Computed values

Ba2 Bi4 Ca1 In2 (space group #12) | r²SCAN+rVV10 | mean net atomic charge of Ba from Bader analysis 1.28 e | mean net atomic charge of Ca from Bader analysis 1.38 e | mean net atomic charge of In from Bader analysis 0.14 e | mean net atomic charge of Bi from Bader analysis -1.05 e
Ir1 P4 (space group #14) | DFT (r2SCAN) | mean net atomic charge of Ir from Bader analysis -0.10 e | mean net atomic charge of P from Bader analysis 0.03 e
Co2 Hf1 Zn1 (space group #225) | DFT (r2SCAN) | mean net atomic charge of Hf from Bader analysis 1.43 e | mean net atomic charge of Co from Bader analysis -0.69 e | mean net atomic charge of Zn from Bader analysis -0.06 e
Ba1 Dy2 O4 (space group #62) | DFT (r2SCAN) | mean net atomic charge of Ba from Bader analysis 1.51 e | mean net atomic charge of Dy from Bader analysis 2.14 e | mean net atomic charge of O from Bader analysis -1.45 e